{"compound": "LuVO4", "space_group": "P2/c", "method": "PBEsol", "ρ [g/cm³]": 7.434, "mean distance to the closest neighbouring atom [Å]": 1.845, "a-axis lattice constant [Å]": 4.857, "b-axis length [Å]": 5.271, "cell length c [Å]": 5.098, "β (conventional cell) [degrees]": 97.12, "experiment": "LuVO4 (zircon type, I41/amd): density = 6.23 g/cm³"}
{"compound": "Cu2SiCl6", "space_group": "R3, No. 146", "method": "r2SCAN+D3(BJ)", "ρ [g/cm³]": 3.319, "mean distance to the closest neighbouring atom [Å]": 2.229, "a-axis lattice constant [Å]": 6.140, "cell length c [Å]": 16.91, "average nearest-neighbor distance at the 6-coordinate Si site [Å]": 2.237}
{"compound": "dimagnesium silicate (Mg2SiO4)", "space_group": "I-42d, No. 122", "method": "r²SCAN", "ρ [g/cm³]": 3.007, "mean distance to the closest neighbouring atom [Å]": 1.732, "a-axis lattice constant [Å]": 6.928, "cell length c [Å]": 6.475, "average nearest-neighbor distance at the 4-coordinate Mg site [Å]": 1.982, "experiment": "Mg2SiO4 (forsterite, Pnma): density = 3.22 g/cm³ (theoretical density)"}
{"compound": "ScNb2Al4", "space_group": "I4/mmm, No. 139", "method": "r²SCAN", "ρ [g/cm³]": 4.512, "mean distance to the closest neighbouring atom [Å]": 2.714, "a-axis lattice constant [Å]": 6.768, "cell length c [Å]": 5.442, "average nearest-neighbor distance at the 10-coordinate Nb site [Å]": 2.784}
{"compound": "FrCsRhF5", "space_group": "Pmmm, No. 47", "method": "r²SCAN", "ρ [g/cm³]": 5.107, "mean distance to the closest neighbouring atom [Å]": 2.273, "a-axis lattice constant [Å]": 4.050, "b-axis length [Å]": 6.576, "cell length c [Å]": 6.762, "average nearest-neighbor distance around Fr (CN = 10) [Å]": 3.208}
{"compound": "Sc3AlO6", "space_group": "P-3m1", "method": "HSE06", "ρ [g/cm³]": 3.676, "mean distance to the closest neighbouring atom [Å]": 2.037, "a-axis lattice constant [Å]": 3.325, "cell length c [Å]": 12.17, "average nearest-neighbor distance at the 6-coordinate Al site [Å]": 2.103}
{"compound": "MoCu2Ag", "space_group": "P4/mmm, No. 123", "method": "PBEsol", "ρ [g/cm³]": 10.05, "mean distance to the closest neighbouring atom [Å]": 2.655, "a-axis lattice constant [Å]": 2.655, "cell length c [Å]": 7.754, "average nearest-neighbor distance at the 12-coordinate Cu site [Å]": 2.684}
{"compound": "RuTeSe", "space_group": "Pmn21, No. 31", "method": "r²SCAN", "ρ [g/cm³]": 8.206, "mean distance to the closest neighbouring atom [Å]": 2.543, "a-axis lattice constant [Å]": 3.913, "b-axis length [Å]": 5.112, "cell length c [Å]": 6.225, "average nearest-neighbor distance at the 6-coordinate Ru site [Å]": 2.567}
{"compound": "TiSe2Br2", "space_group": "C2/m, No. 12", "method": "HSE06+D3", "ρ [g/cm³]": 4.676, "mean distance to the closest neighbouring atom [Å]": 2.458, "a-axis lattice constant [Å]": 6.634, "b-axis length [Å]": 11.85, "cell length c [Å]": 7.196, "β (conventional cell) [degrees]": 113.3}
{"compound": "Sr2AgAuAsPO8", "space_group": "Amm2", "method": "r²SCAN", "ρ [g/cm³]": 5.776, "mean distance to the closest neighbouring atom [Å]": 1.829, "a-axis lattice constant [Å]": 6.896, "b-axis length [Å]": 6.112, "cell length c [Å]": 9.740, "average nearest-neighbor distance around Ag (CN = 2) [Å]": 2.260}
{"compound": "zirconium(IV) selenide (ZrSe2)", "space_group": "P21/m, No. 11", "method": "r²SCAN", "ρ [g/cm³]": 5.834, "mean distance to the closest neighbouring atom [Å]": 2.707, "a-axis lattice constant [Å]": 5.414, "b-axis length [Å]": 3.971, "cell length c [Å]": 6.935, "β (conventional cell) [degrees]": 107.9, "experiment": "ZrSe2 (P-3m1): density = 5.47 g/cm³"}
{"compound": "Lu2AgC", "space_group": "R-3m", "method": "r²SCAN", "ρ [g/cm³]": 10.14, "mean distance to the closest neighbouring atom [Å]": 2.571, "a-axis lattice constant [Å]": 3.541, "cell length c [Å]": 21.24, "average nearest-neighbor distance at the 3-coordinate Lu site [Å]": 2.412}
{"compound": "MnPd2Pb", "space_group": "Fm-3m, No. 225", "system": "-1.2% biaxial strain in the (001) plane", "method": "r²SCAN", "ρ [g/cm³]": 11.43, "mean distance to the closest neighbouring atom [Å]": 2.820, "minimum first-shell coordination distance d_min of Pd [Å]": 2.820, "maximum first-shell bond length around palladium [Å]": 2.820, "ε_⊥ (normal to the (001) plane) [%]": 2.350}
{"compound": "NaScPoTe", "space_group": "R-3m, No. 166", "method": "PBEsol", "ρ [g/cm³]": 5.755, "mean distance to the closest neighbouring atom [Å]": 3.014, "a-axis lattice constant [Å]": 4.223, "cell length c [Å]": 45.35, "average nearest-neighbor distance at the 6-coordinate Sc site [Å]": 2.958}
{"compound": "MgY2Au", "space_group": "P4/mmm, No. 123", "method": "r²SCAN", "ρ [g/cm³]": 6.605, "mean distance to the closest neighbouring atom [Å]": 3.154, "a-axis lattice constant [Å]": 3.687, "cell length c [Å]": 7.382, "average nearest-neighbor distance at the 8-coordinate Au site [Å]": 3.111}
{"compound": "platinum monosulfide (PtS)", "space_group": "R3m, No. 160", "method": "r²SCAN", "ρ [g/cm³]": 11.11, "mean distance to the closest neighbouring atom [Å]": 2.345, "a-axis lattice constant [Å]": 10.17, "cell length c [Å]": 3.411, "average nearest-neighbor distance at the 5-coordinate S site [Å]": 2.466, "experiment": "PtS (cooperite, P42/mmc): density = 10.254 g/cm³ (X-ray)"}